DFT results

formula; space group; system; method; remark; result
(41-52) Zr4Ti3 surface; P63/m; -; DFT (r2SCAN); perhaps lowered by a distortion; surface energy 2.0 J/m^2
Pd5TlAs; P4/mmm; -; DFT (r2SCAN); -; formation energy from the elements -0.4 eV per atom
monoclinic hafnia; -; sodium interstitial; r²SCAN, against HSE06's band edges; -; "donor ionization energy 0.54 eV; distance of the deepest charge transition level from the closer band edge 0.54 eV"
rock-salt dysprosium bismuthide; -; -; r²SCAN+rVV10; -; volume 31 A^3/atom
ordered In1.5Ga0.5O3; Ia-3; -; DFT (r2SCAN); -; "self-trapping energy of the hole polaron 0.329 eV; ε_STH − ε_VBM 0.95 eV"
Dy2MgSe4; Fd-3m; -; hybrid DFT (HSE06); 4f levels left out; "computed smallest valence-to-conduction band separation at the same k-point 2.11 eV; bandgap calculated with spin–orbit coupling (SOC) 1.96 eV"
Gd(SeO3)Cl; Pnma; -; DFT (r2SCAN); the magnetic order is undecided; "site magnetic moment (max.) 6.85 μB; saturation magnetisation μ_0M_s 0.00 T; energy by which FM order is favored over the best competing order 0.0 meV per magnetic atom"
La4YTe7; C2/m; (001) surface; DFT (r2SCAN); -; r2SCAN molecular adsorption energy of H2O -0.98 eV